Computed values

- ReSb4 (P-1): PET-OMAD-S (machine-learned potential) (remark: without LO-TO splitting) highest optical phonon frequency at Γ 220 cm^-1
- ordered SnSi1.5Ge1.5C (Cm): PET-OMat-S (machine-learned potential) (remark: without LO-TO splitting) highest optical phonon frequency at Γ 704 cm^-1
- Li4PCl (R-3m): DFT-PBEsol (remark: without LO-TO splitting) highest optical phonon frequency at Γ 480 cm^-1
- WIrO4 (Cmmm): MACE-MPA-0 (machine-learned potential) (remark: doubtful: it relaxed to a cell whose proportions differ from the given one's by over 8%; without LO-TO splitting) highest optical phonon frequency at Γ 555 cm^-1
- ordered W0.5Mo0.5VO5 (P-4): SevenNet-l3i5+D3(BJ) (machine-learned potential) (remark: doubtful: it relaxed to a cell whose proportions differ from the given one's by over 8%; without LO-TO splitting) highest optical phonon frequency at Γ 914 cm^-1
- ordered Hf0.5Ti0.5NCl (P2_1/m): PBE+D3(BJ) (remark: without LO-TO splitting) highest optical phonon frequency at Γ 783 cm^-1
- MnBi2Se2Te2 (R-3m): PET-OMat-S+D3(BJ) (machine-learned potential) (remark: without LO-TO splitting) highest optical phonon frequency at Γ 162 cm^-1
- WGeSi (I4mm): PET-OMat-S (machine-learned potential) (remark: without LO-TO splitting) highest optical phonon frequency at Γ 349 cm^-1
- W2MoGeSi5 (Cm): PET-OMAD-S (machine-learned potential) (remark: without LO-TO splitting) highest optical phonon frequency at Γ 410 cm^-1
- WCrSi4 (Cmmm): SevenNet-0 (machine-learned potential) (remark: without LO-TO splitting) highest optical phonon frequency at Γ 425 cm^-1
- ordered Mg0.5Cd0.25Zn0.25O (P3m1): DFT-PBE (remark: without LO-TO splitting) highest optical phonon frequency at Γ 606 cm^-1
- VSiC2 (P3m1): DFT-PBEsol (remark: without LO-TO splitting) highest optical phonon frequency at Γ 799 cm^-1
- Cd3HgS2Se2 (Cm): PET-OMAD-S+D3(BJ) (machine-learned potential) (remark: without LO-TO splitting) highest optical phonon frequency at Γ 288 cm^-1
- ordered RuGe0.5Si0.5 (P2_1): DFT-PBE (remark: without LO-TO splitting) highest optical phonon frequency at Γ 413 cm^-1
- HfSnS4 (P2_1): PET-OMAD-S (machine-learned potential) (remark: without LO-TO splitting) highest optical phonon frequency at Γ 376 cm^-1
- PtCuGaAs (P3m1): MACE-MPA-0 (machine-learned potential) (remark: without LO-TO splitting) highest optical phonon frequency at Γ 210 cm^-1